First-principles data

r2SCAN+rVV10 predicts that brucite (magnesium hydroxide) has a highest zone-centre mode frequency (LO/TO splitting included) of 3844 cm^-1.
When Sc (P63/mmc) is measured, the bulk modulus is 56.7 GPa (298 K). r2SCAN+D3 gives α-scandium a bulk modulus B0 of 59 GPa.
As measured, RuGa2 (Fddd) has a band gap of 0.42 eV. B3LYP predicts that orthorhombic RuGa2 (Fddd, No. 70) has a theoretical band-gap energy of 0.90 eV.
In the lab, V2CAs (P63/mmc) shows a Debye temperature of 444 K (211 MAX phase, calorimetric). optB86b-vdW gives V2CAs MAX phase a vL of 7.46 km/s, a transverse sound velocity of 4.26 km/s and a Debye temperature of 615 K.